Computed values

harmonic transition-state theory on optB88-vdW//rev-vdW-DF2 run on reaction SiH3Cl* → SiH2Cl* + H* on Si-terminated CoSi2(111) precovered with 6.3 CH2CHCH2 per nm², lateral cell area: 1.12 nm² (remark: the same calculation in rev-vdW-DF2 missed its lab check on clean surfaces' barriers; the surface itself rearranges; the layer rearranges into a higher form than its reference, and a lower one may exist; the barrier may be too high, as the path starts above the reactants' lowest state; the search may have missed a lower arrangement of the layer; a lower path may have been missed; DFT didn't follow the whole path) finished: lg(k_rev/s⁻¹) at 300 °C, site-normalised, unit coverages = 0.0
r2SCAN run on a-InZnO (In:Zn = 1:1), O atom (bonded to 4 Zn; 3.51 Å from the defect) at an O vacancy with one H 2.0 Å away (charge -1; as H on metal; the missing O was bonded to 1 In and 3 Zn; the metals nearest to the vacant site are In at 1.6 Å, Zn at 1.9 Å, Zn at 2.1 Å, Zn at 2.6 Å and Zn at 3.3 Å) (remark: such values missed their lab check; a learned potential made the glass; it may ionize in a larger cell; metals trap two of the electrons, and in HSE06 such forms are almost never as stable as charge +1) finished: ¹⁷O quadrupole coupling constant (C_Q) = 2.47 MHz, ηQ = 0.73